Calculated properties

1. ordered W0.25Mo0.75Se0.5Te1.5 in P3m1, uniaxially strained by -1.5% along [0001]: rVV10 average transverse strain 0.148 %
2. ReWSe4 in P-6m2, at 2 gigapascals: r2SCAN+rVV10 density of states within about 0.2 eV of the Fermi energy 0.505 states/eV per atom
3. ordered AlTe0.25Se0.25S0.5 in Pm: LDA V/N 25.0 Å^3/atom
4. ordered Sn0.375Ge0.625 in P3m1, biaxial ε_∥ = +1%, (0001) plane: PET-OMat-S (machine-learned potential) V/N 29.0 Å^3/atom
5. PbSrH4 in P-6m2: PET-OMat-S (machine-learned potential) E_form -0.02 eV per atom
6. ordered WS0.5Se0.5Te in P3m1, biaxial ε_∥ = -3%, (0001) plane: r2SCAN+D3(BJ) min. optical phonon freq. at Γ (imag. as negative) 23.46 cm-1
7. Ga2AsCl in Pmn21, +1% biaxial strain in the (001) plane: PBEsol orientationally averaged effective hole mass (harmonic average) 0.497 m0, E_strain 0.482 meV/atom, mean in-plane stress σ_∥ (positive = tensile) 0.378 GPa
8. ordered CdS0.25Se0.25Te0.5 in R3m: PET-OMat-S+D3(BJ) (machine-learned potential) elastic constant C44 11.45 GPa
9. In3B3N5P in P3m1: r2SCAN+rVV10 density of states within about 0.4 eV of the Fermi energy 0.161 states/eV per atom
10. YbBaPI in R3m: HSE06 (remark: 4f levels left out) computed energy band gap 2.14 eV
11. Al4Ni2CoCu in Pmmm: PBEsol length of lattice vector a 2.862 angstrom, b lattice parameter 5.745 angstrom, lattice parameter c 5.782 angstrom, theoretical density 6.075 g/cm3, mean nearest-neighbour distance 2.474 angstrom, minimum distance from Cu to its nearest neighbors 2.523 angstrom
12. La2NP in R-3m, biaxial ε_∥ = +0.5%, (0001) plane: PW91 (remark: doubtful) density of states within about 0.2 eV of the Fermi energy 0.114 states/eV per atom